Simulation summary

## Ca<sub>4</sub>PBr<sub>5</sub> [P2<sub>1</sub>/m]
r2SCAN+rVV10 results
average volume per atom: 30.3 Å³ per atom

## Ba2SrBi6Ta6O27 [Immm]
r2SCAN meta-GGA results
magnetic moment per atom: 0.00 μB/atom

## Zn<sub>3</sub>In<sub>3</sub>Al<sub>4</sub>SnSbN<sub>12</sub> [P1]
r2SCAN meta-GGA results
B<sub>0</sub>: 166 GPa

## SrAg2GeS4 [I222]
r2SCAN+rVV10 results
B<sub>0</sub>: 53 GPa

## TiW<sub>2</sub>N<sub>3</sub> [P-62c]
r2SCAN meta-GGA results
formation energy from the elements: -0.91 eV/atom

## RbIn<sub>4</sub>As<sub>3</sub>S<sub>2</sub> [P-4m2]
r2SCAN+rVV10 results
B<sub>0</sub>: 44 GPa

## Ti3O3N [Pm-3m]
r2SCAN+rVV10 results
average volume per atom: 9.9 Å³ per atom

## (0 1 1)-oriented LiSrLa<sub>3</sub>ZnSb<sub>2</sub>O<sub>12</sub> surface [P2<sub>1</sub>]
r2SCAN meta-GGA results
remark: may be polar
surface energy σ: 1.44 J m⁻²